Q: What does LDA give for an ultrathin sheet of chromium cobalt telluride (Cr₃CoTe₈) in #12 (1 layer) (remark: doubtful)?
A: The WF is 5.14 eV.

Task: estimate the r2SCAN result for a (010) slab of Ti-Ru-Al compound TiRu₃Al₂ (about 13 Å thick ({110} on the underlying cubic axes), with Ag for the outermost Al).
Answer: WF 4.63 eV